Crystal & Space group & Case & Theory & Remark & Result \\
\hline
La2Co2Al & Immm & - & hybrid DFT (HSE06) & - & lowest optical phonon at the zone centre (negative if imaginary) 70.44 cm⁻¹ \\
In4TeSeS2 & Cm & - & DFT (LDA) & - & formation energy -0.47 eV per atom \\
Pt3S4TeSe & Cm & - & r²SCAN+D3(BJ) & - & density 8.220 g/cm³; mean distance to the nearest neighbour 2.437 Å; lattice constant a 6.316 Å; lattice constant b 10.95 Å; lattice constant c 5.376 Å; β of the conventional cell 91.41 ° \\
AlB2P3 & P3m1 & - & DFT (LDA) & - & volume 13.9 Å³ per atom \\
Ba2Zn2SiIn & P-6m2 & - & MACE-MPA-0 (machine-learned potential) & - & formation energy -0.32 eV per atom \\
CaAl3Au4 & P4/mmm & on the lattice of CaMg3Au4 & hybrid DFT (HSE06) & - & density of states within about 0.2 eV of the Fermi level 0.287 states/eV per atom \\
1T-palladium ditelluride & - & - & r²SCAN+D3(BJ) & - & lowest optical phonon at the zone centre (negative if imaginary) 68.33 cm⁻¹ \\
ScZrIn & I4mm & - & HSE12 & - & lowest optical phonon at the zone centre (negative if imaginary) 130.1 cm⁻¹ \\
Mg3Cu3S4Te2 & P3m1 & - & DFT (r2SCAN) & without LO-TO splitting & highest zone-center phonon 398 cm⁻¹ \\
CaNiIn2 & Cmcm & - & DFT (r2SCAN) & - & lattice constant a 4.311 Å; lattice constant b 10.47 Å; lattice constant c 7.552 Å; density 6.397 g/cm³; mean distance to the nearest neighbour 2.724 Å; mean distance from Ni to its 9 nearest neighbours 2.824 Å \\
BeHg3S4 & I-42m & +0.5% biaxial strain in the (001) plane & HISS & - & volume 22.0 Å³ per atom \\
LaEr2NC2 & P-3m1 & - & MACE-MPA-0 (machine-learned potential) & - & volume 16.7 Å³ per atom \\
Ta2Ag & P4/nmm & - & vdW-DF-cx & - & density of states within about 0.2 eV of the Fermi level 0.648 states/eV per atom \\
TiNb2Mo3 & Cmmm & - & MACE-MPA-0 (machine-learned potential) & without LO-TO splitting & highest zone-center phonon 240 cm⁻¹ \\
PbZnBr2I2 & C2/m & - & r²SCAN+D3(BJ) & without LO-TO splitting & highest zone-center phonon 147 cm⁻¹ \\
Ir2SbAsSe2 & P2_1 & - & DFT (r2SCAN) & - & volume 19.0 Å³ per atom \\
TaMnCoAl & F-43m & - & r²SCAN0 & - & theoretical band gap 2.42 eV \\
Sr8RuIr3 & Pm-3m & +2% uniaxial strain along [111] & hybrid DFT (HSE06) & - & volume 31.8 Å³ per atom \\
LaPtZnAl2 & I4mm & - & hybrid DFT (HSE06) & without LO-TO splitting & highest zone-center phonon 303 cm⁻¹ \\
Ni6SiSb & P4/mmm & - & hybrid DFT (HSE06) & without LO-TO splitting & highest zone-center phonon 317 cm⁻¹ \\
BaCoF6 & R-3m & - & hybrid DFT (HSE06) & - & formation energy -2.69 eV per atom \\
Pd5Ge2Si3 & P4/mmm & on the lattice of Ru5Ge2Si3 & HSE12s & - & density of states within about 0.2 eV of the Fermi level 0.246 states/eV per atom \\
KNa2Au3SbP & R3m & - & DFT (LDA) & - & volume 23.0 Å³ per atom \\
Ba2RuBO6 & Fm-3m & - & MACE-MPA-0 (machine-learned potential) & not the ground state & lowest optical phonon at the zone centre (negative if imaginary) -710.0 cm⁻¹ \\
CsBeP & P6_3/mmc & - & PET-OMAD-S (machine-learned potential) & - & formation energy -0.37 eV per atom \\
CaScS2 & P6_3/mmc & - & mBEEF & - & density of states within about 0.2 eV of the Fermi level 0.456 states/eV per atom \\
Na2YBiO4 & P2/m & at 5 GPa & GW (G₀W₀@LDA) & - & theoretical band gap 3.58 eV \\
Ga2Al2P3Sb & C2 & - & GFN1-xTB (tight binding) & - & volume 22.8 Å³ per atom \\
caesium lithium sulphate & F-43m & - & SevenNet-l3i5 (machine-learned potential) & - & formation energy -1.90 eV per atom \\
Hf2SiGeO8 & C222 & - & DFT (r2SCAN) & without LO-TO splitting & highest zone-center phonon 888 cm⁻¹ \\
NaAg2BiBr4Cl2 & P1 & - & DFT (r2SCAN) & - & formation energy -1.03 eV per atom \\
Ta3NbMo2 & P4/mmm & - & hybrid DFT (HSE06) & - & bulk modulus 222 GPa \\